Calculated properties

| formula | space group | case | theory | span of ¹¹⁹Sn chemical isomer shifts among the tin sites [mm/s] | ΔE_Q(¹¹⁹Sn) [mm/s] |
|---|---|---|---|---|---|
| LiSnTe2 (lithium tin telluride) | C2/c, no. 15 | element: Sn | r²SCAN | 0.05 | 0.16 |
| PtSnSe (platinum tin selenide) | P2_13, no. 198 | element: Sn | r²SCAN+rVV10 | 0.00 | 1.90 |